r2SCAN+D4 gives Cu2HfI6 (C2/m, #12) a theoretical band gap of 1.70 eV.